{"compound": "ZrHfO4", "space_group": "Pc", "system": "antimony-on-hafnium substitution, spin magnetic moments of 1 and 0 μB in charge states 0 and -1, respectively", "method": "HSE06", "remark": "one charge is never the lowest (negative U); such barriers missed their lab check, and real ones can be far lower", "electron capture barrier Eb (classical, CCD, initial charge state q = 0) [eV]": 0.55, "electron capture barrier from Marcus theory (initial charge state 0) [eV]": 0.52}
{"compound": "tetragonal rutile SnO2", "system": "cadmium-on-tin substitution, spin magnetic moments of 1 and 0 μB in charge states -1 and -2, respectively", "method": "HSE06", "remark": "from an extrapolated curve; such barriers missed their lab check, and real ones can be far lower", "classical hole capture barrier at charge -2 from the configuration coordinate diagram [eV]": 0.22}
{"compound": "alpha-quartz SiO2", "space_group": "P3221", "system": "complex formed by an aluminum-on-silicon substitution and a carbon-on-silicon substitution, spin magnetic moments of 2 and 1 μB in charge states +1 and 0, respectively", "method": "DD-r²SCAN", "remark": "the carrier changes its orbital on the way; from an extrapolated curve; such barriers missed their lab check, and real ones can be far lower", "classical hole capture barrier at charge 0 from the configuration coordinate diagram [eV]": 0.06}
{"compound": "GaSb", "system": "vanadium-on-gallium substitution, spin magnetic moments of 2 and 3 μB in charge states 0 and -1, respectively", "method": "HSE06", "remark": "from an extrapolated curve; such barriers missed their lab check, and real ones can be far lower", "electron capture barrier Eb (classical, CCD, initial charge state q = 0) [eV]": 0.03}
{"compound": "Si", "system": "oxygen on a lattice site, spin magnetic moments of 0 and 1 μB in charge states 0 and -1, respectively", "method": "r²SCAN", "remark": "it has rearranged away from the named sites; from an extrapolated curve; such barriers missed their lab check, and real ones can be far lower", "electron capture barrier Eb (classical, CCD, initial charge state q = 0) [eV]": 0.00, "classical hole capture barrier at charge -1 from the configuration coordinate diagram [eV]": 1.28}
{"compound": "monoclinic Ga2O3", "system": "complex formed by a magnesium-on-gallium substitution and a vacancy on the gallium sublattice, first Ga site 4-coordinate by O, mean 1.84 Å, second Ga site 6-coordinate by O, mean 2.00 Å, spin-only moments 2 μB (charge -2) and 1 μB (charge -3), charge -2 in a higher-lying local minimum", "method": "HISS", "remark": "the pair isn't bound at some charges; an unsure charge correction; the host also self-traps holes; its two charges lie on unlike sites; from an extrapolated curve; such barriers missed their lab check, and real ones can be far lower", "classical hole capture barrier at charge -3 from the configuration coordinate diagram [eV]": 0.23}
{"compound": "sapphire (Al2O3)", "system": "molybdenum-on-aluminum substitution, spin magnetic moments of 1 and 0 μB in charge states -2 and -3, respectively", "method": "r²SCAN", "remark": "one charge would lose its carrier to a band; such barriers missed their lab check, and real ones can be far lower", "electron capture barrier Eb (classical, CCD, initial charge state q = -2) [eV]": 0.27, "electron capture barrier from Marcus theory (initial charge state -2) [eV]": 0.27}
{"compound": "monoclinic ZrO2", "space_group": "P21/c", "system": "carbon-on-oxygen substitution, at the O site with 4 Zr neighbors (average distance 2.21 Å), spin moment 0 μB in the 0 charge state and 1 μB in the -1 charge state, with the 0 charge state in a metastable structure", "method": "HSE06", "remark": "one charge is never the lowest (negative U); a lower electronic state was found; the carrier changes its orbital on the way; one vibration describes it poorly; from an extrapolated curve; such barriers missed their lab check, and real ones can be far lower", "electron capture barrier Eb (classical, CCD, initial charge state q = 0) [eV]": 0.16}
{"compound": "diamond (C)", "system": "yttrium on a lattice site, spin magnetic moments of 0 and 1 μB in charge states +1 and 0, respectively", "method": "r²SCAN", "remark": "the spin is unsure; may be a broken-symmetry spin state; from an extrapolated curve; such barriers missed their lab check, and real ones can be far lower", "classical hole capture barrier at charge 0 from the configuration coordinate diagram [eV]": 1.26}
{"compound": "GaAs", "system": "complex formed by a sulfur-on-arsenic substitution and a vacancy on the arsenic sublattice, spin magnetic moments of 0 and 1 μB in charge states +2 and +1, respectively", "method": "r²SCAN", "remark": "one charge is never the lowest (negative U); the pair isn't bound at some charges; the carrier changes its orbital on the way; one vibration describes it poorly; from an extrapolated curve; such barriers missed their lab check, and real ones can be far lower", "electron capture barrier Eb (classical, CCD, initial charge state q = +2) [eV]": 0.00}
{"compound": "AlN", "system": "oxygen interstitial defect, spin magnetic moments of 0 and 1 μB in charge states 0 and -1, respectively", "method": "HISS", "remark": "one charge is never the lowest (negative U); the carrier changes its orbital on the way; one vibration describes it poorly; from an extrapolated curve; such barriers missed their lab check, and real ones can be far lower", "electron capture barrier Eb (classical, CCD, initial charge state q = 0) [eV]": 0.47, "electron capture barrier from Marcus theory (initial charge state 0) [eV]": 0.25, "Marcus-theory energy barrier to hole capture, initial charge -1 [eV]": 0.01}
{"compound": "hexagonal La2O3", "space_group": "P-3m1", "system": "chromium-on-lanthanum substitution, spin magnetic moments of 2 and 3 μB in charge states +1 and 0, respectively", "method": "r²SCAN", "remark": "from an extrapolated curve; such barriers missed their lab check, and real ones can be far lower", "electron capture barrier Eb (classical, CCD, initial charge state q = +1) [eV]": 0.04}
{"compound": "monoclinic HfO2", "system": "complex formed by a hydrogen interstitial defect and an oxygen interstitial, spin state with total moment 0 μB for defect charge +1 and 1 μB for defect charge 0, metastable form of the defect at charge 0", "method": "HSE06", "remark": "a lower electronic state was found; one charge is never the lowest (negative U); from an extrapolated curve; such barriers missed their lab check, and real ones can be far lower", "electron capture barrier Eb (classical, CCD, initial charge state q = +1) [eV]": 0.04, "electron capture barrier from Marcus theory (initial charge state +1) [eV]": 0.00}
{"compound": "MgO", "system": "niobium-on-magnesium substitution, spin magnetic moments of 2 and 3 μB in charge states +1 and 0, respectively", "method": "r²SCAN", "remark": "the carrier changes its orbital on the way; such barriers missed their lab check, and real ones can be far lower", "electron capture barrier Eb (classical, CCD, initial charge state q = +1) [eV]": 0.07, "electron capture barrier from Marcus theory (initial charge state +1) [eV]": 0.08, "Marcus-theory energy barrier to hole capture, initial charge 0 [eV]": 1.46}
{"compound": "rutile (TiO2)", "system": "gold-on-titanium substitution, spin magnetic moments of 0 and 1 μB in charge states -1 and -2, respectively", "method": "DD-r²SCAN", "remark": "depends on the cell's size; the host also self-traps holes; a lower state was found; such barriers missed their lab check, and real ones can be far lower", "classical hole capture barrier at charge -2 from the configuration coordinate diagram [eV]": 0.39, "Marcus-theory energy barrier to hole capture, initial charge -2 [eV]": 0.41}
{"compound": "bixbyite In2O3", "space_group": "Ia-3", "system": "N on O's site, net spin 2 μB at charge +3 and 1 μB at charge +2", "method": "DD-r²SCAN", "remark": "from an extrapolated curve; such barriers missed their lab check, and real ones can be far lower", "electron capture barrier Eb (classical, CCD, initial charge state q = +3) [eV]": 0.01}
{"compound": "cubic Y2O3", "space_group": "Ia-3", "system": "nitrogen-on-oxygen substitution, spin magnetic moments of 2 and 1 μB in charge states +3 and +2, respectively", "method": "HISS", "remark": "it has rearranged away from the named sites; one charge is never the lowest (negative U); such barriers missed their lab check, and real ones can be far lower", "electron capture barrier Eb (classical, CCD, initial charge state q = +3) [eV]": 2.41, "electron capture barrier from Marcus theory (initial charge state +3) [eV]": 1.89}
{"compound": "4H-SiC", "space_group": "P63mc", "system": "B on Si's site next to Mg on Si's site, on the quasi-cubic site of Si and the quasi-cubic site of Si, net spin 3 μB at charge 0 and 2 μB at charge -1, in a metastable form at charge -1", "method": "HSE06", "remark": "the spin is unsure; the carrier changes its orbital on the way; such barriers missed their lab check, and real ones can be far lower", "classical hole capture barrier at charge -1 from the configuration coordinate diagram [eV]": 0.18, "Marcus-theory energy barrier to hole capture, initial charge -1 [eV]": 0.13}
{"compound": "ZnO", "system": "carbon-on-oxygen substitution, spin magnetic moments of 3 and 2 μB in charge states +1 and 0, respectively", "method": "HSE06", "remark": "one charge is never the lowest (negative U); from an extrapolated curve; such barriers missed their lab check, and real ones can be far lower", "electron capture barrier Eb (classical, CCD, initial charge state q = +1) [eV]": 0.05}
{"compound": "sinoite (Si2N2O)", "system": "phosphorus-on-silicon substitution, spin state with total moment 1 μB for defect charge -2 and 0 μB for defect charge -3, metastable form of the defect at charge -2", "method": "HSE06", "remark": "it has rearranged away from the named sites; one charge is never the lowest (negative U); such barriers missed their lab check, and real ones can be far lower", "electron capture barrier Eb (classical, CCD, initial charge state q = -2) [eV]": 0.00, "electron capture barrier from Marcus theory (initial charge state -2) [eV]": 0.00}
{"compound": "sphalerite (ZnS)", "system": "lead-on-zinc substitution, spin magnetic moments of 0 and 1 μB in charge states +2 and +1, respectively", "method": "HISS", "remark": "from an extrapolated curve; such barriers missed their lab check, and real ones can be far lower", "electron capture barrier Eb (classical, CCD, initial charge state q = +2) [eV]": 1.84}
{"compound": "zinc-blende GaP", "space_group": "F-43m", "system": "Mo on Ga's site, net spin 1 μB at charge 0 and 0 μB at charge -1", "method": "HSE06", "remark": "such barriers missed their lab check, and real ones can be far lower", "electron capture barrier Eb (classical, CCD, initial charge state q = 0) [eV]": 1.50, "electron capture barrier from Marcus theory (initial charge state 0) [eV]": 1.50}
{"compound": "zinc-blende SiGe", "system": "complex formed by a phosphorus-on-silicon substitution and a vacancy on the germanium sublattice, atomically ordered alloy, net magnetization 0 μB/cell (q = -1), 1 μB/cell (q = -2)", "method": "HISS", "remark": "the same atoms are lower as another defect; a lower electronic state was found; such barriers missed their lab check, and real ones can be far lower", "electron capture barrier Eb (classical, CCD, initial charge state q = -1) [eV]": 0.01, "electron capture barrier from Marcus theory (initial charge state -1) [eV]": 0.01, "Marcus-theory energy barrier to hole capture, initial charge -2 [eV]": 1.32}
{"compound": "GaN", "system": "complex formed by a germanium-on-gallium substitution and a manganese-on-gallium substitution, spin magnetic moments of 4 and 5 μB in charge states +1 and 0, respectively", "method": "DD-r²SCAN", "remark": "from an extrapolated curve; such barriers missed their lab check, and real ones can be far lower", "classical hole capture barrier at charge 0 from the configuration coordinate diagram [eV]": 0.24}